First-principles data

crystal, space group, system, functional, remark, result
C4H20MnN4O18V6, P-1, "(01-1) surface, ending in H (out of O2H2) over half a plane of H, COH (out of C2OH2), half a plane of H, 2 N, CH (out of C2OH2), half a plane of H, VO2, H, O2H (out of O2H2) and O", r2SCAN+U+rVV10, -, position of filled surface states above the valence band edge 0.18 eV; isotropic surface stress f (tensile positive) 0.3 N/m
La2MgZnTe5, Cmc21, aluminum substituting for zinc, r2SCAN+rVV10 with HSE06 band edges, further charges may be stable, (1+/0) CTL above the VBM 1.34 eV; donor ionization energy (1+/0) 0.04 eV
Ag2BeSiSe4, I-4, Se vacancy, r2SCAN with HSE06 band edges, -, ZPL of the conduction-band-to-defect transition (initial charge state +2) 1.55 eV; E_rel (e⁻ capture at q = +2) 0.50 eV; avg. phonon energy (e⁻ capture at q = +2) 27 meV; lower bound on the electron–phonon coupling strength (Huang–Rhys S) for electron capture at defect charge +2 18.4; classical ΔE_b for nonradiative electron capture at charge +2 0.55 eV; peak emission energy E_em for electron capture at charge +2 (if radiative) 1.05 eV
BaAl2(P2O7)2, P-1, barium vacancy, r2SCAN with HSE06 band edges, -, (1-/2-) CTL above the VBM 2.33 eV; (1-/2-) CTL below the CBM 5.15 eV
Sr3Nb2O8, R-3m, "(01-15) surface, ending in O over 2 O, from the bulk band edges", DFT (r2SCAN), -, ionization potential 6.69 eV
LaSiAs3, Pna21, "(010) facet, outermost layer As, subsurface Si2As, from the bulk band edges", DFT (r2SCAN), -, EA 5.22 eV
α-Al2O3, R-3c, pair made of carbon substituting for oxygen and zirconium substituting for aluminum, hybrid DFT (HSE06), C_O–Zr_Al(+5) may not be converged; C_O–Zr_Al(+4) may not be converged; the host may rearrange around C_O–Zr_Al(+4); the host may rearrange around C_O–Zr_Al(+5), (5+/4+) CTL above the VBM 1.28 eV; (5+/4+) CTL below the CBM 6.82 eV
Ba2GeAs2, P21/c, hydrogen at an interstitial site, DD-RSH-CAM, -, (1+/0) CTL above the VBM 0.54 eV; donor ionization energy (1+/0) 0.46 eV; acceptor ionization energy (0/1-) 0.68 eV; (0/1-) CTL below the CBM 0.31 eV